Calculated properties

formula	case	functional	remark	mean adsorption energy per H atom (H taken from gaseous ½ H2, negative if exothermic) [eV]
layer of atomic H on the Ru(0001) surface	15.7 at./nm² of H	rev-vdW-DF2	this method missed its lab check on pure metals	-0.55